First-principles data

crystal	space group	case	functional	remark	substitutional energy [eV]
cadmium metastannate (CdSnO3)	R32, no. 155	Sb_{Sn} center, 1/6 substitution	PBE	doubtful: it includes the strain energy of another functional's geometry	0.84
γ-CuTi-type ZrAg	-	In_{Ag} center, 1/16 substitution	r²SCAN	doubtful	-0.06
Ga5AlN6	P3m1, no. 156	C_{N} center (site 2 of 6), 1/24 substitution	PET-OMAD-S (machine-learned potential)	-	3.19
KPd2O3	R-3m, no. 166	Ba_{K} center, 1/8 substitution	r²SCAN+rVV10	doubtful: it includes the strain energy of another functional's geometry	-1.88
HfZr2CN2	P3m1, no. 156	Ti_{Hf} center, 1/4 substitution	PET-OMAD-S (machine-learned potential)	-	0.38
NaLiGeTeO6	R3	Sn substituting for Ge, 1 in 4	PBEsol	-	0.36
B1 lithium chloride	-	Pt_{Li} center, 1/16 substitution	PET-OMat-S (machine-learned potential)	-	5.65
Ga2AlN3	R3, no. 146	Si_{Ga} center (site 2 of 2), 1/16 substitution	LDA	doubtful: it includes the strain energy of another functional's geometry	0.71
A15 trivanadium silicide	-	Ge_{Si} center, 1/8 substitution	r²SCAN	-	0.45
Ge3SSeTe	Cm, no. 8	Bi_{Ge} center (next to 3 Se and 3 Te), (11-20)-oriented, in-plane biaxial strain of -1.5%, 1 of 12 sites doped	PBE	-	0.69
hcp indium metal	-	Al_{In} center, 1/36 substitution	PET-OMat-S (machine-learned potential)	-	0.51
tausonite (strontium titanium oxide)	-	Cl_{O} center, 1/24 substitution	optB88-vdW	doubtful: it includes the strain energy of another functional's geometry	4.08